According to r2SCAN+rVV10, C6H12ClNO3 [P21] has an energy of formation of -0.48 eV per atom.

According to r2SCAN+rVV10, SeBr2 [Fd-3m] has a mean Bader charge (Se) of 0.21 e and a mean Bader charge (Br) of -0.11 e.